{"compound": "O1-NiO2", "space_group": "P-3m1", "system": "started as C2/m", "method": "DFT (LDA)", "relative energy vs. the P3̄m1 polymorph [meV atom⁻¹]": -0.37}
{"compound": "monoclinic NiZr₂S₄", "space_group": "Cm, #8", "method": "PBEsol+DMFT", "largest persistent d-electron local moment in the paramagnet [Bohr magnetons]": 0.022, "maximum equal-time d-shell moment [Bohr magnetons]": 1.007}